## Cs5Bi2Sb2 (C2/m)
r2SCAN+rVV10 results
calculated energy gap: 0.0 eV

## Ca7Sn3O2 (Cmmm)
HSE06 results
E_f: -1.4 eV atom⁻¹

## BiNbO4 (Pbcn)
r2SCAN+rVV10 results
crystal density: 7.22 g/cm3
energy relative to the most stable decomposition products: 26 meV per atom
cohesive energy E_c: 5.78 eV atom⁻¹
observed: BiNbO4 (phase not stated): density = 7.297 g/cm³ (from XRD lattice parameters)

## Th3IrTe2 (P4/mmm)
r2SCAN+rVV10 results
cell volume per atom: 27 A^3/atom